(110) orthorhombic NiO₂F surface (space group C222₁), 11.9 Å slab / PBEsol / E_surf 0.8 J/m²
(101̄0) trigonal PdNiSn₂ surface (space group P3̄m1), 3.5 Å slab / HSE06 (remark: doubtful: it includes the strain energy of another functional's geometry) / E_surf 1.1 J/m²
(100) tetragonal NbPd₇ surface (space group I4/mmm), 9.8 Å slab / PBEsol / E_surf 2.1 J/m²
SbP5 (space group P21/m), (001) surface, 5.4 Å film / SG4 (remark: doubtful: it includes the strain energy of another functional's geometry) / E_surf 0.4 J/m²
(100) wurtzite-derived Mg₂SbN₃ surface, 15.4 Å slab / r2SCAN+SOC (remark: doubtful: it includes the strain energy of another functional's geometry) / E_surf 1.4 J/m²
ScHf3C2S2 (space group P3m1), (11-20) surface, 6.7 Å film / PBEsol / E_surf 2.5 J/m²
(100) orthorhombic Sr₂ZnPAs surface (space group Cmc2₁), 8.4 Å slab / HSE06 (remark: doubtful: it includes the strain energy of another functional's geometry) / E_surf 0.9 J/m²
(101) tetragonal ZrTa₂Al₄ surface (space group I4/mmm), 8.4 Å slab / LDA (remark: doubtful: it includes the strain energy of another functional's geometry) / E_surf 2.2 J/m²
(112̄0) hexagonal InSnSb surface (space group P6₃mc), 6.4 Å slab / HISS (remark: doubtful: it includes the strain energy of another functional's geometry) / E_surf 0.3 J/m²
CsRbTlSb (space group Imm2), (100) surface, 6.9 Å film / PET-OMat-S (machine-learned potential) / E_surf 0.2 J/m²
(100) orthorhombic HfNbTi₂O₈ surface (space group Cmmm), 9.9 Å slab / PBEsol / E_surf 1.0 J/m²
(100) tetragonal Y₂PdGe₂ surface (space group P4/mbm), 10.1 Å slab / optB88-vdW (remark: doubtful: it includes the strain energy of another functional's geometry) / E_surf 1.3 J/m²
Li2Ba2ZrS5 (space group C2/m), (010) surface, 4.0 Å film / r2SCAN / E_surf 0.5 J/m²
(100) tetragonal CaCo₂Sb₂ surface (space group I4/mmm), 8.5 Å slab / PBEsol / E_surf 1.0 J/m²
CoNi5 (space group Cmmm), (100) surface, 10.4 Å film / HSEsol (remark: doubtful: it includes the strain energy of another functional's geometry) / E_surf 2.4 J/m²
(112̄0) rhombohedral Sc₄Ir₃Ag surface (space group R3̄m), 9.1 Å slab / PET-OMat-S (machine-learned potential) / E_surf 1.4 J/m²
(001) tetragonal ordered Ta₀.₈Nb₀.₂C surface (space group I4/m), 6.7 Å slab / HSE06 (remark: doubtful: it includes the strain energy of another functional's geometry) / E_surf 1.7 J/m²
(101̄1) rhombohedral Ir₄Ni surface (space group R3̄m), 7.0 Å slab / PBEsol / E_surf 3.2 J/m²
(010) monoclinic TaNbN surface (space group P2₁/m), 7.7 Å slab / PBEsol / E_surf 3.0 J/m²
(001) tetragonal TaPd₂ surface (space group I4/mmm), 12.5 Å slab / HSEsol (remark: doubtful: it includes the strain energy of another functional's geometry) / E_surf 2.5 J/m²
(100) CrB-type scandium monosilicide surface, 7.9 Å slab / r2SCAN / E_surf 2.0 J/m²
(110) cubic Nb₃Cr surface (space group Fm3̄m), 11.2 Å slab / WC (remark: doubtful: it includes the strain energy of another functional's geometry) / E_surf 2.5 J/m²
(100) tetragonal WTi₃C₄ surface (space group I4/mmm), 8.6 Å slab / PET-OMat-S (machine-learned potential) / E_surf 1.4 J/m²
(100) orthorhombic Mg₂CdSe₂Te surface (space group Cmc2₁), 6.5 Å slab / PET-OMAD-S (machine-learned potential) / E_surf 0.4 J/m²